Crystal & Symmetry & Case & Method & Surface energy [J/m^2] \\
\hline
foordite SnNb2O6(001) surface & - & O termination above O and O & DFT-r2SCAN & 0.79 \\
Sr2Al & C2/m & (001) surface, ending in Sr over Sr and Al & DFT-r2SCAN & 0.33 \\
ordered Cd0.125Zn0.875Se(100) surface & F-43m & a half-occupied layer of Zn termination above 4 Se & DFT-r2SCAN & 0.54 \\
zinc-blende BeTe(110) surface & - & BeTe termination above BeTe & DFT-r2SCAN & 0.45 \\
Ta2V2C3 & C2/m & (31-1) surface, ending in V over Ta2C3 & DFT-r2SCAN & 2.09 \\
NbS2F2(10-2) surface & P-1 & a half-occupied layer of S termination above a half-occupied layer of S and F & r2SCAN+rVV10 & 0.32 \\
L12 Ti3Al(110) surface & Pm-3m & a half-occupied layer of TiAl termination above 2 Ti & DFT-r2SCAN & 2.26 \\
Ti2ZnC(10-10) surface & P63/mmc & Zn (out of Ti2Zn) termination above 2 Ti (out of Ti2Zn) and 2 C & DFT-r2SCAN & 1.67 \\